First-principles data

crystal  case  method  remark  result
freestanding (101)-oriented Hf0.5Zr0.5O2 thin film 8 cation layers thick, cut from the ferroelectric orthorhombic Pca2_1 phase  polar axis c, Hf and Zr in alternate planes, with 2 H2O taken up on each face and 1 × (H⁺ taken off on the positive face and H⁺ added on the negative face) per 37 Å² cell  one-shot HSE06 on r²SCAN+rVV10 orbitals and geometries  not checked against measurements; sensitive to the arrangement of H; the k-mesh can miss a band edge  ionisation energy (polarization's positive face) 7.45 eV; ionisation energy (polarization's negative face) 6.18 eV; electron affinity (polarization's positive face) 1.92 eV; electron affinity (polarization's negative face) 0.65 eV; calculated band gap (counting any surface states) 5.53 eV
gas-phase reaction SnH3(OSiMe3) → SnH2 + SiMe3(OH)  -  ωB97M-V//PBE0-D3(BJ)  not checked against measurements  reaction enthalpy at 298 K 108.9 kJ/mol; Gibbs energy of reaction at 298 K and 1 bar 65 kJ/mol; Gibbs energy of reaction at 500 K and 1 bar 33 kJ/mol; Gibbs energy of reaction at 700 K and 1 bar 1 kJ/mol
gas-phase electron-impact dissociative ionization HfF2Cl2 + e⁻ → Cl⁺ + HfF2Cl + 2e⁻  -  ωB97M-V//ωB97X-D3(BJ)  not checked against measurements  thermochemical threshold energy at 0 K 18.28 eV
a-InGaZnO (In:Ga:Zn = 2:2:1)  O atom (neighbours Zn at 1.91 Å (which has 4 O), Ga at 1.95 Å (6 O), Ga at 1.97 Å (4 O); 2.42 Å from the defect) at interstitial H (charge -1; as H on metal; nearest metals In at 1.8 Å, Ga at 1.9 Å, Zn at 3.3 Å, In at 3.4 Å and In at 3.4 Å)  HSE06 ΔSCF on r²SCAN geometries  not checked against measurements; a learned potential made the glass; usually not the lowest form at this charge; includes a lasting rearrangement of the glass; without the cell's charged background, about 0.2 eV higher per unit of positive charge  core-level O 1s binding-energy shift (relative to its element's mean in the defect-free film) -0.57 eV
MoO2Cl2 adsorbed on Mo(321) precovered with 10.8 H per nm²  1.11 nm² cell  optB88-vdW//rev-vdW-DF2  the same calculation in rev-vdW-DF2 missed its lab check on clean surfaces; a pose with a barely broken bond is lower; an adsorbed state may be short-lived; it may split as it lands  adsorption energy (negative if bound) -4.28 eV; change in adsorption energy from the clean surface (positive if weaker) 1.82 eV
AlHI2* → AlHI* + I* on Al/Co-terminated CoAl(110)  -  harmonic transition-state theory on optB88-vdW//rev-vdW-DF2  the same calculation in rev-vdW-DF2 missed its lab check on barriers; an adsorbate has partly split; the barrier may be too low, as DFT didn't follow the whole path  log10 of the forward rate constant in s⁻¹ (200 °C) 10.9; log10 of the forward rate constant in s⁻¹ (300 °C) 11.1; log10 of the forward rate constant in s⁻¹ (400 °C) 11.3
gas-phase adduct of Ni(PF3)3 with Si2H6 preceding oxidative addition to form Ni(SiH3)2(PF3)3  singlet  ωB97X-D3(BJ)  -  Si-Si distance (bond that the reaction breaks) 2.32 Å; Si-Si Mayer bond order (bond that the reaction breaks) 0.93; Ni-Si distance (shorter bond that the reaction forms) 2.45 Å; Ni-Si Mayer bond order (shorter bond that the reaction forms) 0.45; Ni-Si distance (longer bond that the reaction forms) 3.51 Å; Ni-Si Mayer bond order (longer bond that the reaction forms) 0.05
neutral B atom interacting with a neutral Ca atom in vacuum  lowest electronic state found, relative to the separate atoms  scalar-relativistic CCSD(T)  not checked against measurements  interaction energy (0.8 Å apart) 70.08 eV; interaction energy (0.9 Å apart) 43.26 eV; interaction energy (1 Å apart) 27.36 eV; interaction energy (1.1 Å apart) 18.02 eV; interaction energy (1.2 Å apart) 12.46 eV; interaction energy (1.3 Å apart) 9.020 eV
an adlayer of CH on Si-terminated PtSi(011) (axes b < a < c)  1.58 nm² cell  rev-vdW-DF2  not checked against measurements; the surface itself rearranges  mean formation energy per adsorbate (7.6 per nm², against CH4(g) and H2(g)) 1.80 eV; mean formation energy per adsorbate (8.2 per nm², against CH4(g) and H2(g)) 1.87 eV; mean formation energy per adsorbate (10.1 per nm², against CH4(g) and H2(g)) 1.96 eV
CNH2* → NH2* + C* on Si-terminated TiSi2(111) in the C54 structure  -  r²SCAN+rVV10//rev-vdW-DF2  the same calculation in rev-vdW-DF2 missed its lab check  activation barrier from the adsorbed reactant 0.56 eV
M-phase (P21/c) ZrO2 (011) film with 8 layers of metal ions and vacuum on both sides  with 2 H2O taken up on each face per 38 Å² cell  one-shot HSE06 on r²SCAN+rVV10 orbitals and geometries  this method missed its lab check; sensitive to the arrangement of H; the k-mesh can miss a band edge  ionisation energy (from the bulk band edge, mean of both faces) 7.46 eV
the gas-phase dissociation SeH(OtBu)⁻ → SeH⁻ + OtBu  -  ωB97M-V//ωB97X-D3(BJ)  not checked against measurements  dissociation energy at 0 K 0.70 eV
scandium-doped zinc blende AlN, 66.7 at.% on the cation sublattice  stress-free, one quasi-random Sc32Al16N48 cell  DFT-PBEsol  -  lattice constant a 4.688 Å
shorted metal-ferroelectric-metal structure of Pca2_1 Hf0.5Zr0.5O2(001) with Ti-terminated TiN(111) as top and bottom electrodes  8 cation planes thick, ordered alloy, rock-salt TiN strained to fit the film, abrupt single-domain model, polarization counted from cubic fluorite, with 1/6 O added for each outermost cation at its top interface, polarized away from the top interface  spin-polarized r²SCAN+rVV10 on geometries relaxed without spin  the same calculation in HSE06 missed its lab check; the film became distorted at an interface  electron barrier (interface that the polarization points away from) 0.75 eV; electron barrier (interface that the polarization points toward) 0.53 eV; hole barrier (interface that the polarization points away from) 3.83 eV; hole barrier (interface that the polarization points toward) 4.06 eV
polar orthorhombic HfO2 (space group 29) with a cation-site Sn fraction of 6.25%  (001) film at +2% biaxial strain, one quasi-random Hf30Sn2O64 cell, single domain, axis 1 the long one and 3 along the polarization as counted from fluorite  DFT (LDA)  not checked against measurements  piezoelectric constant d33,f of a clamped film (along its normal) -6.54 pm/V
dissociative electron attachment to gas-phase ZnCl2(CO) producing ZnCl2⁻ and CO  -  ωB97M-V//ωB97X-D3(BJ)  not checked against measurements  thermochemical threshold energy at 0 K -0.95 eV